Calculated properties

Compound  Symmetry  Case  Method  Remark  ²⁷Al Fermi contact coupling A_iso [MHz]  ²⁷Al dipolar hyperfine coupling b (A∥ = a_iso + 2b) [MHz]
2H-AlN  -  B_Al–V_N pair, charge +2, spin 1/2, about Cs symmetry, nucleus: Al with 4 N at 1.88 to 1.91 Å, 3.0 Å from the atom with the most spin, mean of 2 alike  DD-PBE0 on HSE06 geometries  the isotropic part lacks core polarization  11.6  0.87
alpha-Al2O3  R-3c  Cl on O's site next to Zr on Al's site, charge 0, spin 1, about C1 symmetry, nucleus: Al with 6 O at 1.85 to 2.01 Å, 3.47 Å from the atom with the most spin  DD-PBE0 on HSE06 geometries  the ground state is unsure; the isotropic part lacks core polarization  11.0  0.76